Simulation summary

DFT-PBEsol gives FrKAgAuTe2 (space group P3m1) an average volume per atom of 33.7 Å^3/atom. DFT-PBEsol gives sodium ferrate(V) (space group I4/mmm) (remark: not the ground state) a magnetic moment of 0.62 μ_B/atom. DFT (r2SCAN) predicts that Ta2AuNiCu2In2 (space group P-4m2) has a N(E) within ~0.2 eV of E_F of 0.487 states/eV per atom, a Hill-averaged shear modulus G_H of 43.41 GPa, a Young's modulus E in the Hill approximation of 119.9 GPa, a C11 of 242.8 GPa, a C12 of 102.7 GPa and a C13 of 158.2 GPa. hybrid DFT (HSE06) predicts that AgHg2AlSe2S2 (space group P1) has a computed band gap of 1.29 eV. DFT (r2SCAN) predicts that CoCu2AuIn2 (space group P-4m2) has an E_form of 0.12 eV atom⁻¹. DFT-PBEsol predicts that lanthanum stannate (space group Fd-3m) has an average volume per atom of 13.9 Å^3/atom. r2SCAN+rVV10 gives NbTiMoS6 (space group P3m1) a N(E) within ~0.2 eV of E_F of 0.454 states/eV per atom. DFT (r2SCAN) gives Sc6RuSe2 (space group P-62m) an E_form of -0.94 eV atom⁻¹.